DFT results

transition-state theory on HSE06-D3(BJ)//r2SCAN+rVV10 run on F-terminated amorphous HfO2 (6.7 F nm⁻²), reaction [C4H9S]* + MoO2Cl2 → Cl* + [C4H9S]MoO2Cl at a full inhibitor layer of butanethiol (bound by BuSH + F* → C4H9S* + HF; 4.2 per nm²), less one molecule per cell,, A = 1.19 nm², P = 10 Pa (remark: not checked against measurements; from a constrained structure, not a true saddle; one patch of a glass that a learned potential made; other bonds change too; the slab has a lower form; the true top may be higher; with estimated vibrations) finished: log10 of the reverse rate constant in s⁻¹ at 400 °C = 8.8
HSE06-D3(BJ)//r2SCAN+rVV10 run on amorphous SiO2 with 4.1 OH per nm², reaction O-H* + Mo(MeCp)(CO)2(NO) → O-Mo(CO)2(NO)* + MeCpH (Mo(MeCp)(CO)2(NO) = dicarbonyl(methylcyclopentadienyl)(nitrosyl)molybdenum) at a full inhibitor layer of bis(dimethylamino)dimethylsilane (bound by SiMe2(NMe2)2 + H* → SiC4H12N* + C2H7N; 2.1 per nm²), less one molecule per cell,, 1.45 nm² cell (remark: not checked against measurements; a higher saddle may lie on the way; an unconfirmed saddle; one patch of a glass that a learned potential made; the reference layer relaxed to a lower form; the slab has a lower form) finished: transition-state energy relative to the separated reactants = 0.94 eV, activation energy from the adsorbed state = 1.79 eV, ΔE‡ shift of the TS level by the inhibitor (inhibited − uninhibited, best site on each) = 0.39 eV
transition-state theory on rev-vdW-DF2//r2SCAN+rVV10 run on bare TiN(100), reaction [C5HF6O2]* + Mo(CO)6 → [C5HF6O2]Mo(CO)5* + CO at a full inhibitor layer of hexafluoroacetylacetone (enol) (bound by Hhfac → C5HO2F6* + ½ H2; 2.8 per nm²), 1.78 nm² cell, gas at 10 Pa (remark: not checked against measurements; from a constrained structure, not a true saddle; with estimated vibrations) finished: log10 of the reaction probability per surface collision at 250 °C = -54.0
transition-state theory on rev-vdW-DF2//r2SCAN+rVV10 run on bare (110) face of tungsten, reaction [C4H9S]* + W(CO)6 → [C4H9S]W(CO)5* + CO at a full inhibitor layer of butanethiol (bound by BuSH → C4H9S* + ½ H2; 6.1 per nm²), A = 1.48 nm², P = 10 Pa (remark: not checked against measurements; a higher saddle may lie on the way; from a constrained structure, not a true saddle; other bonds change too; the true top may be higher; with estimated vibrations) finished: log10(net TOF / s⁻¹) at 150 °C, without competing reactions = -42.6, log10(net TOF / s⁻¹) at 250 °C, without competing reactions = -35.3, log10(net TOF / s⁻¹) at 350 °C, without competing reactions = -30.2
transition-state theory on r2SCAN+rVV10 run on Ru(0001), with a quarter layer of O in hcp hollows (2×2), methoxo(methyl)bis(methylcyclopentadienyl)hafnium adsorbed, 1.01 nm² cell (remark: not checked against measurements; crowded by its periodic images) finished: Arrhenius activation energy of molecular desorption at 250 °C = 1.89 eV, log10 of the prefactor of molecular desorption in s⁻¹ at 250 °C = 21.7, log10[k_des,mol (s⁻¹)] at 150 °C = -0.9, log10[k_des,mol (s⁻¹)] at 250 °C = 3.4, log10[k_des,mol (s⁻¹)] at 350 °C = 6.3, log10[k_des,mol (s⁻¹)] at 450 °C = 8.4
r2SCAN+rVV10 run on a-Al2O3 with a surface OH coverage of 7.2 per nm², reaction Mo(CO)6 → Mo(CO)5* + CO at a full inhibitor layer of trimethoxy(phenyl)silane (bound by SiPh(OMe)3 + H* → SiC8H11O2* + CH4O; 1.8 per nm²), A = 1.11 nm² per cell (remark: one patch of a glass that a learned potential made; the slab has a lower form) finished: Mo–O distance between the reacting atoms in the transition state = 2.68 angstrom, Mo–C distance between the reacting atoms in the transition state = 2.96 angstrom
transition-state theory on rev-vdW-DF2//r2SCAN+rVV10 run on bare (111) face of copper, reaction HfCl4 → HfCl3* + Cl* at a full inhibitor layer of phenylphosphonic acid (bound by PhPO3H2 → PC6H6O3* + ½ H2; 4.7 per nm²), less one molecule per cell,, A = 1.48 nm², P = 10 Pa (remark: not checked against measurements; from a constrained structure, not a true saddle; the inhibitors move aside, over an unknown barrier; the rate leaves out the wait in a deeper state, so may be far too fast; the top may be a constrained point on the way into the layer; with estimated vibrations) finished: log10(net TOF / s⁻¹) at 150 °C, without competing reactions = -1.4, log10(net TOF / s⁻¹) at 250 °C, without competing reactions = -1.2, log10(net TOF / s⁻¹) at 350 °C, without competing reactions = -1.1
transition-state theory on r2SCAN+rVV10 run on Si(100)-(2×1), with one NH2 and one H on each dimer, and every NH2 on the same side of the row, reaction Si-H* + Ru(tmm)(CO)3 → Si-Ru(CO)3(tmm·H)* (Ru(tmm)(CO)3 = tricarbonyl(trimethylenemethane)ruthenium) at a full inhibitor layer of butanethiol (bound by BuSH + NH2* → C4H9S* + NH3; 3.4 per nm²), less one molecule per cell,, 1.18 nm² cell, gas at 10 Pa (remark: not checked against measurements; its electronic state is in doubt; the product can fall back, so it assumes a further step that takes 1 s; with estimated vibrations) finished: log10(net TOF / s⁻¹) at 150 °C, without competing reactions = -15.2, log10(net TOF / s⁻¹) at 250 °C, without competing reactions = -13.6, log10(net TOF / s⁻¹) at 350 °C, without competing reactions = -13.7
HSE06-D3(BJ)//r2SCAN+rVV10 run on Si0.5Ge0.5(100) carrying OH on the Si and H on the Ge of each dimer, alternately on either side of the row, reaction O-H* + MoCl5 → O-MoCl4* + HCl at a full inhibitor layer of (dimethylamino)trimethylsilane (bound by SiMe3(NMe2) + H* → SiC3H9* + C2H7N; 3.3 per nm²), less one molecule per cell,, A = 1.22 nm² per cell (remark: not checked against measurements; an electron may have moved between the precursor and the surface; its electronic state is in doubt; one random arrangement of the alloy) finished: transition-state energy relative to the separated reactants = -0.21 eV, activation energy from the adsorbed state = 0.92 eV, ΔE‡ shift of the TS level by the inhibitor (inhibited − uninhibited, best site on each) = 0.91 eV